Calculated properties

With r2SCAN meta-GGA, we obtain for the (010) surface of Na2Ca9Sn3O4 (Cmmm) a nitrogen adsorption energy calculated with the r²SCAN functional of 0.11 eV. Calculations on interstitial He in SrCaZr10Bi2N5 (Imm2) with r2SCAN meta-GGA yield an E_bind (single He interstitial) of -0.73 eV, an effective volume of one added helium atom of 5.8 Å3 and a change in total cell magnetisation on addition of one helium atom of 0.00 Bohr magnetons. Calculations on Sc2MgN (P63/mmc) with r2SCAN meta-GGA yield a shear modulus μ of 39 GPa and a modulus of elasticity in tension of 100 GPa. Calculations on ZrSi3S8 (#14) with r²SCAN+rVV10 yield a formation enthalpy of -1.00 eV per atom. Calculations on the (21-34) surface plane of Sr4Ti3GeO12 (#166) with r2SCAN meta-GGA yield a specific surface energy of 1.48 J/m^2. Calculations on Sr2SnSiN4 (I-4) with r2SCAN meta-GGA yield a shear modulus μ of 54 GPa and a modulus of elasticity in tension of 139 GPa. Calculations on Be2SbI (#122) with r2SCAN meta-GGA yield a bulk modulus B0 of 40 GPa. With r2SCAN meta-GGA, we obtain for a neutral vanadium vacancy in Gd2VO2Se2 (#12) a vacancy-induced change in total magnetic moment of 2.27 Bohr magnetons. With HSEsol, we obtain for Li3Ga5N6 (#8) a total magnetic moment per atom of 0.00 μB/atom. With r2SCAN meta-GGA, we obtain for Sr2ThSi4O12 (#125) a formation enthalpy of -3.31 eV per atom. Calculations on wurtzite BeTe (P63mc) with the study of doping limits (r²SCAN, against HSE06's band edges) yield a p-type pinning energy relative to the VBM of -1.03 eV and an n-type pinning energy below the CBM of 0.99 eV. With r2SCAN meta-GGA, we obtain for K7La5H2O10 (#12) (gap: HSE06, wavelength: 589, thickness: 500) a calculated Kane energy at the minimum direct band gap of 0.16 eV. With r2SCAN meta-GGA, we obtain for LaSc18Hf5N24 (#139) a bulk modulus B0 of 221 GPa. With HSE06 with spin-orbit coupling where it matters, at 300 K, we obtain for ordered ZnBeSe1.5S0.5 (#31) (carriers: holes) a m*_DOS,h (HSE06) of 0.69 m0. Calculations on Ga on Zn's site in Zn3WN4 (P63mc) with the study of a defect in HSE06 (on r²SCAN's structures) yield a HSE06 gallium donor ionization energy of 0.46 eV and a deepest defect level from the nearest band edge (HSE06) of 0.46 eV. With r2SCAN meta-GGA, we obtain for AlHfTaO6 (#60) a shear modulus μ of 132 GPa and a modulus of elasticity in tension of 337 GPa.